Simulation summary

Calculations on Cr5Ge3 (space group I4/mcm, No. 140) with DFT (r2SCAN) yield a compression modulus of 82 GPa.
Calculations on BaO6Ta2 (space group P4/mmm, No. 123) with G0W0 from r2SCAN, with spin-orbit coupling where it matters, averaged at 300 K, over all directions yield a G0W0 avg. electron mass m* of 0.44 m_0.
With r2SCAN+U, we obtain for FeGe2O16TaTi4 (space group C2/m, No. 12) a maximum local moment m_max of 4.01 μB, a μ_0M_s of 0.00 T and an energy of the lowest non-ferromagnetic order relative to the ferromagnetic state of -3 meV per magnetic atom.
Calculations on CuCdPt2O6 (space group Cmmm) with r2SCAN+U yield a maximum local moment m_max of 0.59 μB, a μ_0M_s of 0.00 T and an energy of the lowest non-ferromagnetic order relative to the ferromagnetic state of -4 meV per magnetic atom.
Calculations on the (001) surface of Cu2HgTiSe4 (space group I-42m) with DFT (r2SCAN) yield an IP of 5.56 eV.
With r2SCAN+rVV10, we obtain for BaGeRb2Te4 (space group P21212, No. 18) a heat of formation of -1.09 eV/atom.
Calculations on O5S2Sn2Sr3 (space group I4/mmm, No. 139) with r2SCAN+rVV10 yield a heat of formation of -2.36 eV/atom.
Calculations on K3LiSi4 (space group Pnma, No. 62) with DFT (r2SCAN) yield a heat of formation of -0.16 eV/atom.